compound, symmetry, theory, formation energy [eV per atom]
MoTiSe2Te2, "C2/m, No. 12", r2SCAN+D3(BJ), -0.66